1. wurtzite GaN, substitutional Si on the N site, overall spin moment 1 μB when the defect charge is +2, 2 μB when it is +1, metastable arrangement when it is +2: r²SCAN (remark: one charge is never the lowest (negative U); the same atoms are lower as another defect; this method missed its lab check) double donor level (+1/+2) above E_v 0.05 eV, double donor level (+1/+2) below E_c 2.32 eV; vs observed: GaN (P63mc): defect level below the conduction band 29 meV, or 0.029 eV (for Si, donor, from zero-field 1s-2p transition energy taken as 3/4 of binding energy, magneto-optical 1s-2p+ absorption)
2. interstitial Cu in amorphous Sc₂O₃, averaged over the lowest-energy site in each cell: HSE06 on r2SCAN geometries (remark: not checked against measurements; a learned potential made the glass) double donor level (+1/+2) above E_v 2.37 eV, transition level (-1/+1) above E_v 4.27 eV
3. Ni substitutional at the Hf site of freestanding single-layer 1T-HfS₂: dielectric-dependent range-separated hybrid r2SCAN (remark: such values missed their lab check) donor level (0/+1) above E_v 0.67 eV, donor level (0/+1) below E_c 2.38 eV, (+1/0) transition level referenced to vacuum -6.82 eV, acceptor level (-1/0) above E_v 1.06 eV, acceptor level (-1/0) below E_c 2.00 eV, (0/-1) transition level referenced to vacuum -6.44 eV
4. ZnInGaO₄ (R3m, no. 160), substitutional K on the Zn site: HSE (remark: a lower state may be missing; the host's gap may be too narrow; not checked against measurements) acceptor level (-1/0) above E_v 0.71 eV, acceptor level (-1/0) below E_c 2.33 eV
5. 4H-SiC, substitutional Cl on the C site, ground-state configuration in each charge state: HSE (remark: its two charges lie on unlike sites or axes; not checked against measurements) triple donor level (+2/+3) above E_v 1.78 eV, rate of change with pressure of E_T − E_V for the (+3/+2) level 7 meV/GPa, pressure coefficient of E_C − ε(+3/+2) -4 meV/GPa
6. corundum (Al₂O₃), interstitial W, ground-state configuration in each charge state: r²SCAN (remark: not checked against measurements) double donor level (+1/+2) above E_v 4.70 eV, rate of change with pressure of E_T − E_V for the (+2/+1) level -8 meV/GPa, pressure coefficient of E_C − ε(+2/+1) 58 meV/GPa
7. cubic Sc₂O₃, complex of interstitial H and a Sc vacancy defect, ground-state configuration in each charge state: HSE (remark: not checked against measurements) transition level (-2/0) above E_v 1.50 eV, rate of change with pressure of E_T − E_V for the (0/-2) level 2 meV/GPa, pressure coefficient of E_C − ε(0/-2) 7 meV/GPa
8. C-type Y₂O₃, interstitial Si: G0W0@r2SCAN + r2SCAN relaxation energies (remark: a lower state may be missing; a charge may not be stable; the host's gap may be too narrow; not converged with the cell's size; not checked against measurements) double acceptor level (-2/-1) above E_v 5.11 eV